compound  system  method  remark  ionisation potential from the bulk valence band maximum averaged over the two faces [eV]
a free-standing (-111) film of 5 cation layers cut from monoclinic (P21/c) ZrO2  at -3% biaxial strain, bare  one-shot HSE06 on r2SCAN+rVV10 orbitals and geometries  this method missed its lab check; the k-mesh can miss a band edge  8.24